Computed values

r2SCAN+rVV10 run on Cl-adsorbed Al(110) (θ = 6.7 Cl/nm², initially adsorbate-free surface), removal of one surface atom as AlCl3(g), 0.90 nm² cell (remark: not checked against measurements; an upper bound) finished: ΔE_removal at the most favorable site found, with any ligands drawn from the surface = 1.73 eV
r2SCAN+rVV10 run on slab of GaN(0001) passivated with OH on ¾ of its uppermost Ga atoms and H2O on the remaining ¼, at an added HCl coverage of 5.7 per nm², removal of one surface atom as NH3(g), 1.05 nm² cell (remark: not checked against measurements; a rebuilt layer, which a real surface needn't reach; an upper bound; the polar slab has an unscreened field; the starting surface has a lower form) finished: ΔE_removal at the most favorable site found, with any ligands drawn from the surface = 1.36 eV
HSE06//r2SCAN+rVV10 run on Si(111), with one Cl on each top Si atom, after adsorbing 3.5 Cl per nm², removal of one surface atom as SiCl4(g), 1.15 nm² cell (remark: not checked against measurements; a rebuilt layer, which a real surface needn't reach; an upper bound) finished: ΔE_removal at the most favorable site found, with any ligands drawn from the surface = 0.67 eV
r2SCAN+rVV10 run on hydroxylated wurtzite ZnO(0001) carrying 5.6 μ-OH per nm², after 0.9 HF per nm² were adsorbed, removal of one surface atom as H2O(g), 1.08 nm² cell (remark: not checked against measurements; a rebuilt layer, which a real surface needn't reach; an upper bound; the polar slab has an unscreened field) finished: ΔE_removal at the most favorable site found, with any ligands drawn from the surface = 1.34 eV